Formula & Case & Theory & Remark & Result \\
\hline
amorphous HfO₂ surface with an F coverage of 6.7 nm⁻² & ligand transfer F* + GeCl4 → Cl* + GeFCl3, which hands Cl to a top Hf atom (originally bonded to 5 F and 1 O), 1.19 nm^2 surface supercell & RPBE//r²SCAN+rVV10 & r2SCAN+rVV10 missed its lab check on barriers; one patch of a glass that a learned potential made; the barrier may be largely the molecule's release from another site; the surface is metastable, as it has a lower form & activation barrier (from the adsorbed state) 0.58 eV; transition-state energy (relative to the separated reactants) 0.94 eV; reverse barrier (from the adsorbed products) 0.39 eV; overall barrier (largest rise from any state to a later one, desorption included) 0.94 eV \\
Ir(cyclo[C(CH₂CH₂)CHCHCHCH])(chd)* dissociation on Ir(100) (forming Ir(chd)* + cyclo[C(CH₂CH₂)CHCHCHCH]*) & chd: 1,3-cyclohexadiene & rev-vdW-DF2 & - & Ir-C distance in the transition state (breaking bond) 2.28 Å; magnitude of the transition state's imaginary frequency (rigid slab) 172 cm-1; net Bader charge on the adsorbate in the transition state -0.29 e; zero-point correction to the forward barrier -0.11 eV \\
In-Ga-O in the amorphous phase (In:Ga at. ratio 2:1) & O atom (neighbours In at 2.10 Å (which has 5 O), In at 2.11 Å (6 O), In at 2.15 Å (6 O); 3.66 Å from the defect) at interstitial H (charge -1; as H on metal; nearest metals Ga at 1.7 Å, In at 1.9 Å, In at 2.9 Å, In at 3.2 Å and Ga at 3.6 Å) & LAK on r²SCAN geometries & such values missed their lab check; a learned potential made the glass; usually not the lowest form at this charge & quadrupole coupling C_Q of ¹⁷O 4.34 MHz; field-gradient asymmetry η 0.26 \\
hydroxylated α-cristobalite SiO₂(101) (single silanols, 4.9 OH/nm²) & band of the O-H stretch of weakly hydrogen-bonded OH bonded to Si (the higher in wavenumber of 2 such; 2 modes per cell) at the reacting site after the step Sn-O-H* + HfCl4 → Sn-O-HfCl3* + HCl (earlier: SnCl4 binds at O-H and loses Cl as HCl, then H2O replaces the grafted group's Cl with OH, releasing HCl (three times)), supercell cross-section 1.6 nm² & r²SCAN+rVV10 & such values missed their lab check in r2SCAN+rVV10; the product may have lower forms & harmonic wavenumber of the band's lowest mode 3749 cm-1; harmonic wavenumber of the band's highest mode 3775 cm-1 \\
the transition state of the gas-phase ligand exchange Ga(C2H5)3 + SiH3N(CH3)2 → Ga(N(CH3)2)(C2H5)2 + SiH3CH2CH3 & singlet path & ωB97X-D3(BJ) & - & magnitude of the imaginary frequency 264 cm-1; Ga-Si distance (additional bond between the two reactants) 2.69 Å; Ga-Si Mayer bond order (additional bond between the two reactants) 0.16; total Hirshfeld charge on the first reactant's atoms 0.05 e \\
germanium-I & Pᵢ defect, q = -1, without phonon-carrier scattering & HSE06 (partly with r²SCAN force constants) + T-matrix and Boltzmann transport & the same calculation in r2SCAN missed its lab check on dopants that give free carriers; rough, as its electronic state depends on the k-points; rough, as an atom is too loosely held to be harmonic & lattice thermal conductivity at 300 K (1e17 defects/cm³) 66.4 W/(m K); lattice thermal conductivity at 300 K (1e18 defects/cm³) 65.4 W/(m K); lattice thermal conductivity at 300 K (1e19 defects/cm³) 58.7 W/(m K); lattice thermal conductivity at 300 K (1e20 defects/cm³) 38.8 W/(m K); lattice thermal conductivity at 300 K (1e21 defects/cm³) 16.6 W/(m K) \\
reaction NH₃* + I* → NH₂* + HI* on Mo(321) precovered with 6.3 I per nm² & cell cross-section 1.11 nm^2 & harmonic transition-state theory on optB88-vdW//rev-vdW-DF2 & the same calculation in rev-vdW-DF2 missed its lab check on clean surfaces' barriers; an adsorbed state may be short-lived & log10 of the backward rate constant in s⁻¹ (300 °C, per site at unit coverages) 5.4 \\
Ga-Zn-O in the amorphous phase (Ga:Zn at. ratio 1:5) & Zn atom (neighbours O at 1.96, 1.97 and 2.22 Å; nearest metal Zn at 2.60 Å; 2.19 Å from the defect) with the most spin in its sphere at an O vacancy holding one H (charge 0; as H on metal; the missing O was bonded to 4 Zn; nearest metals Zn at 1.9 Å, Zn at 1.9 Å, Zn at 2.2 Å, Zn at 2.7 Å and Zn at 2.9 Å) & HSE06 on r²SCAN geometries & not checked against measurements; a learned potential made the glass; it may ionize in a larger cell; the isotropic part lacks core polarization; this form is never the stable one in HSE06 & isotropic ⁶⁷Zn hyperfine coupling 367 MHz; principal ⁶⁷Zn hyperfine value (smallest in size) 355 MHz; principal ⁶⁷Zn hyperfine value (middle in size) 358 MHz; principal ⁶⁷Zn hyperfine value (largest in size) 386 MHz \\